First-principles data

HCOO on the methylcyclopentadienyl-modified Ru(0001) slab (initial MeCp surface density 1.9 per nm²), slab cell with a surface area of 1.59 nm²; rev-vdW-DF2 (remark: this method missed its lab check on clean surfaces; the clean surface's cell may differ in width); change in adsorption energy relative to the clean surface (positive = weaker binding): -0.24 eV
Rh(CH2CHCH2)2 adsorbed on N-precovered Rh(111) with 3.8 N atoms per nm², slab cell with a surface area of 1.57 nm²; optB88-vdW//rev-vdW-DF2 (remark: the same calculation in rev-vdW-DF2 missed its lab check on clean surfaces; the clean surface was searched harder than the layer; the clean surface's cell may differ in width); change in adsorption energy relative to the clean surface (positive = weaker binding): 0.19 eV
SiH3N(CH3)2 adsorbed on Ru/Si-terminated CsCl-type RuSi(110) precovered with 3.1 PF3 per nm², slab cell with a surface area of 0.97 nm²; r²SCAN+rVV10//rev-vdW-DF2 (remark: the same calculation in rev-vdW-DF2 missed its lab check on clean surfaces; it may split as it lands); change in adsorption energy relative to the clean surface (positive = weaker binding): 0.60 eV
CH3CH2O adsorbed on Ir(111) precovered with 1.9 (MeCp) per nm², 1.61 nm² cell; RPBE//rev-vdW-DF2 (remark: the same calculation in rev-vdW-DF2 missed its lab check on clean surfaces; the clean surface's cell may differ in width); change in adsorption energy relative to the clean surface (positive = weaker binding): 0.09 eV
WOCl4 on tetragonal WSi2(112), Si-terminated, precovered with CH3 (4.8 nm⁻²), slab cell with a surface area of 1.24 nm²; optB88-vdW//rev-vdW-DF2 (remark: the same calculation in rev-vdW-DF2 missed its lab check on clean surfaces; includes a transfer of charge that depends on the cell, and is probably overstated; an adsorbed state may be short-lived; it binds differently on the clean surface); change in adsorption energy relative to the clean surface (positive = weaker binding): 1.43 eV
Ru(tmm)(CO)3 adsorbed on Al-terminated RuAl(100) precovered with 5.0 C2H5 per nm², 1.61 nm² cell, tmm: trimethylenemethane; optB88-vdW//rev-vdW-DF2 (remark: the same calculation in rev-vdW-DF2 missed its lab check on clean surfaces; it binds differently on the clean surface); change in adsorption energy relative to the clean surface (positive = weaker binding): 1.18 eV
atomic H adsorbed on Al-terminated θ-CuAl2(001) precovered with 1.1 iPr-amd per nm², 1.83 nm² cell, iPr-amd: N,N'-diisopropylacetamidinate; RPBE//rev-vdW-DF2 (remark: the same calculation in rev-vdW-DF2 missed its lab check on clean surfaces; the clean surface's cell may differ in width); change in adsorption energy relative to the clean surface (positive = weaker binding): -0.04 eV
HCO(ad) on a Mo(110) slab preloaded with 2.3 acac ligands per nm², 1.75 nm² cell, acac: acetylacetonate; r²SCAN+rVV10//rev-vdW-DF2 (remark: the same calculation in rev-vdW-DF2 missed its lab check on clean surfaces; the layer rearranges into a higher form than its reference, and a lower one may exist; the layer has a lower arrangement that the search missed; the clean surface's cell may differ in width); change in adsorption energy relative to the clean surface (positive = weaker binding): 0.45 eV
Al(CH3)2Cl/Al3Sc(111) adsorption system (Al/Sc-terminated, 8.6 CH3/nm² preadsorbed), slab cell with a surface area of 1.16 nm²; rev-vdW-DF2 (remark: this method missed its lab check on clean surfaces; an adsorbed state may be short-lived; it binds differently on the clean surface); change in adsorption energy relative to the clean surface (positive = weaker binding): 0.79 eV
atomic H adsorbed on Co/Si-terminated CoSi(100) precovered with 3.2 Me-amd per nm², 1.56 nm² cell, Me-amd: N,N'-dimethylacetamidinate; optB88-vdW//rev-vdW-DF2 (remark: the same calculation in rev-vdW-DF2 missed its lab check on clean surfaces; the layer rearranges into a lower form than its reference; the clean surface's cell may differ in width); change in adsorption energy relative to the clean surface (positive = weaker binding): -0.16 eV
dmap adsorbed on Al/Ni-terminated NiAl(110) precovered with 2.4 dmap per nm², 1.64 nm² cell, dmap: 1-dimethylamino-2-propoxide; r²SCAN+rVV10//rev-vdW-DF2 (remark: the same calculation in rev-vdW-DF2 missed its lab check on clean surfaces; the layer rearranges into a higher form than its reference, and a lower one may exist; the layer has a lower arrangement that the search missed; the clean surface's cell may differ in width); change in adsorption energy relative to the clean surface (positive = weaker binding): 1.31 eV
SiHCl3 adsorbed on Si-terminated CoSi2(111) precovered with 2.7 Me-amd per nm², 1.49 nm² cell, Me-amd: N,N'-dimethylacetamidinate; optB88-vdW//rev-vdW-DF2 (remark: the same calculation in rev-vdW-DF2 missed its lab check on clean surfaces; the layer has a lower arrangement that the search missed; the clean surface's cell may differ in width); change in adsorption energy relative to the clean surface (positive = weaker binding): -0.09 eV
SiH4 on N(CH3)2-covered, Si-terminated TaSi2(10-12) (N(CH3)2 coverage 3.9 nm⁻²), slab cell with a surface area of 1.53 nm²; r²SCAN+rVV10//rev-vdW-DF2 (remark: the same calculation in rev-vdW-DF2 missed its lab check on clean surfaces; the layer rearranges into a higher form than its reference, and a lower one may exist; an adsorbed state may be short-lived); change in adsorption energy relative to the clean surface (positive = weaker binding): 0.55 eV
HCl adsorbed on Si-terminated RhSi(011) (MnP type, axes b < a < c) carrying 8.8 preadsorbed Cl per nm², slab cell with a surface area of 1.58 nm²; optB88-vdW//rev-vdW-DF2 (remark: the same calculation in rev-vdW-DF2 missed its lab check on clean surfaces; it binds differently on the clean surface); change in adsorption energy relative to the clean surface (positive = weaker binding): 0.13 eV
SiH2Cl2 adsorbed on Si-terminated C54-TiSi2(111) precovered with 3.9 (Cp) per nm², 1.82 nm² cell; r²SCAN+rVV10//rev-vdW-DF2 (remark: the same calculation in rev-vdW-DF2 missed its lab check on clean surfaces; an adsorbed state may be short-lived; the layer has a lower arrangement that the search missed; the clean surface's cell may differ in width; it binds differently on the clean surface); change in adsorption energy relative to the clean surface (positive = weaker binding): 0.10 eV
SiH2I2 on tetragonal MoSi2(112), Si-terminated, precovered with (CH3)3CN (2.4 nm⁻²), slab cell with a surface area of 1.65 nm²; r²SCAN+rVV10//rev-vdW-DF2 (remark: the same calculation in rev-vdW-DF2 missed its lab check on clean surfaces; the clean surface's cell may differ in width); change in adsorption energy relative to the clean surface (positive = weaker binding): 0.22 eV